Calculated properties

## isolated system of one neutral fluorine atom and one neutral strontium atom, lowest electronic state obtained, classical binary collision, repulsive part of the potential only, energy in the centre-of-mass frame
scalar-relativistic LDA results
remark: not checked against measurements
σMT(E = 100 eV): 2.73 Å²
σMT(E = 300 eV): 1.66 Å²
σMT(E = 1000 eV): 0.821 Å²
σMT(E = 3000 eV): 0.368 Å²

## CHCCHCHCC* + O* → CCCHCHCC* + OH* step on the (111) surface of Mo
harmonic transition-state theory on optB88-vdW//rev-vdW-DF2 results
remark: the same calculation in rev-vdW-DF2 missed its lab check on barriers
log10 of the forward rate constant in site⁻¹ s⁻¹ at 200 °C and unit coverages: -0.2
log10 of the forward rate constant in site⁻¹ s⁻¹ at 300 °C and unit coverages: 2.1
log10 of the forward rate constant in site⁻¹ s⁻¹ at 400 °C and unit coverages: 3.8
log10 of the reverse rate coefficient in s⁻¹ per surface site at 300 °C, for unit coverages of the reacting species: 5.1

## gaseous LuCl, name: lutetium monochloride
ωB97X-D3(BJ) results
zero-point energy EZP: 0.022 eV
vibrational frequency (harmonic): 354 cm⁻¹

## gas-phase dissociative ionization e⁻ + MgH(NHMe) → Mg(NHMe)⁺ + H + 2 e⁻
B2GP-PLYP-D3(BJ)//ωB97X-D3(BJ) results
remark: not checked against measurements
0 K thermochemical threshold energy: 9.88 eV

## single Cu adatom on the Cu(110) surface
transition-state theory on RPBE with r²SCAN+rVV10's prefactor results
remark: the same calculation in r2SCAN+rVV10 missed its lab check on barriers
k_hop,2 per path, second-easiest direction (T = 25 °C): 1.2e-05 s⁻¹
k_hop,2 per path, second-easiest direction (T = 100 °C): 0.038 s⁻¹
k_hop,2 per path, second-easiest direction (T = 250 °C): 390 s⁻¹
k_hop,2 per path, second-easiest direction (T = 400 °C): 65000 s⁻¹

## P21/c monoclinic phase of Hf0.5Zr0.5O2 with Te dopants occupying 6.25% of cation sites, σ = 0, single SQS configuration, Hf15Zr15Te2O64
r²SCAN+rVV10 results
remark: not checked against measurements
mean optical dielectric constant: 4.85

## one F atom on free-standing pristine monolayer 1H-WS2, where it lands
rev-vdW-DF2 on r²SCAN+rVV10 geometries results
net spin magnetisation: 1 μ_B

## gaseous GaH2(PH3)⁻, singlet, anion of: dihydrido(phosphine)gallium
ωB97X-D3(BJ) results
Hirshfeld charge of the gallium atom: -0.43 e
q_Hirshfeld of each terminal H on the central Ga: -0.25 e
phosphine Hirshfeld charge: -0.08 e

## gallium zinc oxide (amorphous, 1 Ga per 2 Zn), O atom (bonded to 1 Ga and 2 Zn; 3.24 Å from the defect) at an O vacancy holding one H (charge +1; as H on metal; the missing O was bonded to 2 Ga and 2 Zn; nearest metals Ga at 1.7 Å, Zn at 2.5 Å, Zn at 2.7 Å, Zn at 3.4 Å and Ga at 3.6 Å)
LAK on r²SCAN geometries results
remark: such values missed their lab check; a learned potential made the glass; includes a lasting rearrangement of the glass
¹⁷O quadrupole coupling constant (C_Q): 2.63 MHz

## a Si dangling bond (backed by three O) near the interface of SiO2 on Si0.75Ge0.25(001) strained to Si, 3.6 Å into the amorphous SiO2 from interface 2, total charge 0, reaction: Si-F + H2O → Si-OH + HF
r²SCAN + transition-state theory with a kT/h prefactor results
remark: one path at one site in one model; the products have a lower arrangement; not checked against measurements
log10(k_rev/s⁻¹) with zero-point energy correction at 125 °C: 6.1
log10(k_rev/s⁻¹) with zero-point energy correction at 400 °C: 9.1

## 25% Zr-substituted polar orthorhombic HfO2 (Pca21) with layer-by-layer dopant filling of adjacent cation planes normal to b, Hf24Zr8O64 simulation cell under stress-free conditions, homogeneous 180° switching with the roles of the ferroelectric and spacer layers reversed
DFT-r2SCAN results
remark: the same calculation in r2SCAN+rVV10 missed its lab check; another path to the same state is lower; real films switch at far lower fields
forward-switching intrinsic Ec, from the steepest gradient of the energy–polarization path: 15.5 MV/cm
intrinsic coercive field for backward switching, from the steepest slope of the energy path: 15.5 MV/cm

## bare W(110) surface, reaction [C2H5O]* + HfCp2Me2 → Me* + [C2H5O]Hf(C5H5)2Me (HfCp2Me2 = bis(cyclopentadienyl)dimethylhafnium) at a full inhibitor layer of ethanol (bound by EtOH → C2H5O* + ½ H2; 6.7 per nm²), less one molecule per cell,, 1.48 nm² surface unit cell
r²SCAN+rVV10 results
remark: not checked against measurements; a higher saddle may lie on the way; an inhibitor lifts off the surface, over an unknown barrier; includes a rearrangement of the surface; the reference layer relaxed to a lower form; the top may be a constrained point on the way into the layer
transition-state energy referenced to the reactants at infinite separation: 1.79 eV